First-principles data

Q: What does DFT (r2SCAN) give for monoclinic Ba2CCl2N2 (space group No. 12)?
A: The average nearest-neighbor distance at the 3-coordinate Ba site is 2.790 angstrom.

Q: What does hybrid DFT (HSE06) give for monoclinic AsBaH (space group No. 11)?
A: The average nearest-neighbor distance at the 3-coordinate Ba site is 2.897 angstrom.